{"formula": "C vacancy near the interface of SiO2 on 4H-SiC(11-20)", "case": "5.3 Å into the 4H-SiC from interface 2, at a site bonded to 4 Si", "xc": "HSE06 hybrid DFT", "remark": "one site in one model; this method missed its lab check", "Fermi contact coupling of 29Si at the atom carrying the most spin, charge state -1 [MHz]": -319.5}
{"formula": "silicon dangling bond with three oxygen back bonds near the interface between SiO2 and Si(001) (model 4)", "case": "3.3 Å into the amorphous SiO2 from interface 1", "xc": "HSE06 hybrid DFT", "remark": "one site in one model; this method missed its lab check", "Fermi contact coupling of 29Si at the atom carrying the most spin, charge state 0 [MHz]": -1127.9}